Calculated properties

Task: estimate the rev-vdW-DF2 result for crystalline Ti(C5H5)2Cl2 (P-1 molecular solid, 4 f.u. in each primitive cell, hypothetical packing borrowed from the analogous zirconium compound).
Answer: average Ti-Cl bond distance 2.367 Å, average Ti-C bond distance 2.391 Å, shortest non-bonded Cl...H distance between molecules 2.57 Å, shortest nonbonded C...C distance between molecules 3.22 Å and shortest nonbonded H...H distance between molecules 2.10 Å

Task: estimate the rev-vdW-DF2 result for solid Ti(C11H19NSi)Cl2 (C11H19NSi has SMILES CC(C)(C)[N-][Si](C)(C)c1ccc[cH-]1) (crystalline molecular solid, P-1, 2 formula units per primitive unit cell, crystallographic disorder removed in the model).
Answer: average Ti-Cl bond distance 2.277 Å, average Ti-N bond distance 1.920 Å, average Ti-C bond distance 2.363 Å, shortest non-bonded Cl...H distance between molecules 2.71 Å, shortest nonbonded C...C distance between molecules 3.36 Å and shortest nonbonded H...H distance between molecules 2.23 Å

Task: estimate the rev-vdW-DF2 result for Ti(C12H23P)2Cl4(s) (C12H23P = C1CCC(PC2CCCCC2)CC1 in SMILES notation) (molecular crystal, space group P21/c, Z = 2 in the primitive cell).
Answer: average Ti-Cl bond distance 2.301 Å, average Ti-P bond distance 2.641 Å, shortest nonbonded H...H distance between molecules 2.09 Å, shortest non-bonded Cl...H distance between molecules 2.81 Å and shortest non-bonded C...H distance between molecules 2.85 Å

Task: estimate the rev-vdW-DF2 result for solid Ti(C4H10Se)2Cl4 (C4H10Se has SMILES CC[Se]CC) (molecular crystal, space group P21/c, Z = 4 in the primitive cell).
Answer: average Ti-Cl bond distance 2.277 Å, average Ti-Se bond distance 2.781 Å, shortest non-bonded Cl...H distance between molecules 2.76 Å, shortest non-bonded Cl...C distance between molecules 3.53 Å and shortest nonbonded H...H distance between molecules 2.38 Å